{"formula": "V5Cr4Co", "sg": "P4/mmm", "xc": "DFT (r2SCAN)", "normalized volume derivative of the magnetic moment, (V/M)(dM/dV)": 4.67, "bulk modulus [GPa]": 153}
{"formula": "MoFeN2", "sg": "P63/mmc, No. 194", "xc": "DFT (r2SCAN)", "main component Vzz of the EFG tensor at N [×10²¹ V/m²]": -0.73, "asymmetry parameter η of the N EFG tensor": 0.00, "magnitude of the N quadrupole coupling constant [MHz]": 0.360, "highest N NQR frequency [MHz]": 0.270}
{"formula": "Al4Ga4Mn4Y", "sg": "I4/mmm, No. 139", "xc": "DFT (r2SCAN)", "ε2 at 3 eV excluding the intraband (Drude) term": 17, "ε2 at 5 eV excluding the intraband (Drude) term": 12}
{"formula": "PO2F", "sg": "P212121, No. 19", "xc": "hybrid DFT (HSE06)", "computed band gap [eV]": 7.71}
{"formula": "IrFeSc", "sg": "Imma, No. 74", "xc": "DFT (r2SCAN)", "resistivity–mean free path product along the worst axis [×10⁻¹⁶ Ω m²]": 15.1, "current spin polarisation P [%]": 14}
{"formula": "GaCrTaO6", "sg": "P42nm", "xc": "r2SCAN+U", "crystallographic density Dx [g/cm3]": 7.09}
{"formula": "SnZn3Ca4", "sg": "R-3m, No. 166", "case": "119Sn Mössbauer parameters", "xc": "DFT (r2SCAN)", "δ(Sn) relative to CaSnO3 or SnO2 [mm/s]": 2.03, "ΔEQ(Sn) [mm/s]": 0.00, "main component Vzz of the EFG tensor at Sn [×10²¹ V/m²]": -0.029, "asymmetry parameter η of the Sn EFG tensor": 0.00}
{"formula": "PdCeCsCl6", "sg": "C2, No. 5", "xc": "r2SCAN+U", "effective electron mass in the b direction [m0]": 5.4, "me* along [101] [m0]": 5.7}
{"formula": "MgIn2S4", "sg": "Pnma", "xc": "DFT (r2SCAN)", "In–S nearest-neighbor distance [Å]": 2.42, "Mg–S nearest-neighbor distance [Å]": 2.56}
{"formula": "InCa3", "sg": "P63/mmc, No. 194", "xc": "DFT (r2SCAN)", "normalized volume derivative of the magnetic moment, (V/M)(dM/dV)": -0.35, "bulk modulus [GPa]": 27.5}
{"formula": "RhNi2Cr", "sg": "P4/mmm, No. 123", "xc": "DFT (r2SCAN)", "unscreened Drude ħω_p [eV]": 5.30, "unscreened plasma energy (minimum over polarisation directions) [eV]": 5.19, "lowest volume plasmon energy Ep [eV]": 23.22, "−ε′/ε″ (633 nm)": 0.03, "total solar absorptance of an opaque surface [%]": 32, "visible light transmittance of a 10 nm film [%]": 9}
{"formula": "AgMg4Sc", "sg": "P4/mmm, No. 123", "xc": "DFT (r2SCAN)", "N_3d(EF) of Sc in states/(eV·Sc atom)": 1.59, "N_4d(EF) of Ag in states/(eV·Ag atom)": 0.022}
{"formula": "GaNi6Si", "sg": "P4/mmm, No. 123", "xc": "DFT (r2SCAN)", "reflectance at 450 nm [%]": 64, "reflectance at 550 nm [%]": 68, "reflectance at 633 nm [%]": 69, "reflectance at 650 nm [%]": 70}
{"formula": "PuCs2F6", "sg": "P-3m1, No. 164", "xc": "hybrid DFT (HSE06)", "computed band gap [eV]": 3.98}
{"formula": "U2Ru3Be", "sg": "R-3m", "xc": "DFT (r2SCAN)", "U 6d orbital occupancy per atom": 2.8, "occupied U 6d band centre relative to EF [eV]": -2.97, "U 5f orbital occupancy per atom": 2.9, "occupied U 5f band centre relative to EF [eV]": -1.17, "Ru 4d orbital occupancy per atom": 7.1, "occupied Ru 4d band centre relative to EF [eV]": -2.60}
{"formula": "Co4La2Sr2Ba4O15", "sg": "Cc, No. 9", "xc": "hybrid DFT (HSE06)", "magnitude of the largest Co magnetic moment within atomic spheres [μ_B]": 2.93, "magnitude of the largest O magnetic moment within atomic spheres [μ_B]": 0.25}
{"formula": "Na6WN4", "sg": "P63mc", "xc": "DFT (r2SCAN)", "effective mass of electrons [m0]": 2.50}
{"formula": "Ga4PtSr", "sg": "Cmcm, No. 63", "xc": "DFT (r2SCAN)", "average atomic basin volume of strontium from Bader analysis [Å³]": 17.7, "average atomic basin volume of platinum from Bader analysis [Å³]": 24.0, "average atomic basin volume of gallium from Bader analysis [Å³]": 19.0}
{"formula": "Cu2NiAl", "sg": "P4/mmm", "xc": "DFT (r2SCAN)", "enthalpy of formation [eV/atom]": -0.29}
{"formula": "Au3AgPd4", "sg": "P2/m, No. 10", "xc": "DFT (r2SCAN)", "bandwidth of hyperbolic dispersion [eV]": 0.00, "avg. Im ε_inter for λ from 800 to 2500 nm": 39}
{"formula": "BiBa2RbO5", "sg": "Immm, No. 71", "xc": "DFT (r2SCAN)", "main component Vzz of the EFG tensor at Rb [×10²¹ V/m²]": 8.08, "asymmetry parameter η of the Rb EFG tensor": 0.13, "magnitude of the Rb quadrupole coupling constant [MHz]": 26.1, "highest Rb NQR frequency [MHz]": 13.1, "main component Vzz of the EFG tensor at Ba [×10²¹ V/m²]": -8.65, "asymmetry parameter η of the Ba EFG tensor": 0.96}
{"formula": "Pa2ThLa3N6", "sg": "C2/m, No. 12", "xc": "DFT (r2SCAN)", "colour parameter L*": 63, "a* value": 1, "b* (CIELAB color)": 24, "CIELAB chroma": 24}
{"formula": "FeMn2N2", "sg": "I4/mmm, No. 139", "xc": "DFT (r2SCAN)", "Mn 3d orbital occupancy per atom": 5.3, "occupied Mn 3d band centre relative to EF [eV]": -3.72, "Fe 3d orbital occupancy per atom": 6.5, "occupied Fe 3d band centre relative to EF [eV]": -3.24, "N 2p orbital occupancy per atom": 4.4, "occupied N 2p band centre relative to EF [eV]": -5.63}
{"formula": "K3Rb4CsF8", "sg": "R-3m, No. 166", "xc": "DFT (r2SCAN)", "Cs 5p orbital occupancy per atom": 5.9, "normalized first moment of the occupied Cs 5p projected density of states about the VBM [eV]": -5.04, "Rb 4p orbital occupancy per atom": 6.0, "normalized first moment of the occupied Rb 4p projected density of states about the VBM [eV]": -7.69, "K 3p orbital occupancy per atom": 6.0, "normalized first moment of the occupied K 3p projected density of states about the VBM [eV]": -10.31}